First-principles data

## monoclinic ZrO2 (P21/c), Cr on Zr's site, net spin 0 μB at charge +2 and 1 μB at charge +1
HISS results
remark: the same atoms are lower as another defect; the spin is unsure; a lower electronic state was found; such values missed their lab check
vertical emission energy if radiative (electron capture at charge +2): 4.30 eV

## C (No. 227), arsenic on a lattice site (As<sub>C</sub>), spin magnetic moments of 0 and 1 μB in charge states +1 and 0, respectively
HISS results
remark: such values missed their lab check
vertical emission energy if radiative (electron capture at charge +1): 0.12 eV
vertical photoionization energy (electron release from charge 0): 0.50 eV
vertical emission energy if radiative (hole capture at charge 0): 5.52 eV
vertical photoionization energy (hole release from charge +1): 5.90 eV

## Si, sulfur-vacancy complex (V<sub>Si</sub>–S<sub>Si</sub>), spin magnetic moments of 1 and 0 μB in charge states +1 and 0, respectively
HISS results
remark: the spin is unsure; such values missed their lab check
vertical emission energy if radiative (electron capture at charge +1): 0.25 eV
vertical photoionization energy (electron release from charge 0): 0.92 eV
vertical emission energy if radiative (hole capture at charge 0): 0.50 eV
vertical photoionization energy (hole release from charge +1): 1.17 eV

## 4H-SiC, tungsten in an interstitial position (W<sub>i</sub>), spin magnetic moments of 1 and 0 μB in charge states +3 and +2, respectively
r²SCAN results
remark: such energies were too low in their lab check
vertical emission energy if radiative (electron capture at charge +3): 1.99 eV
vertical photoionization energy (hole release from charge +3): 0.62 eV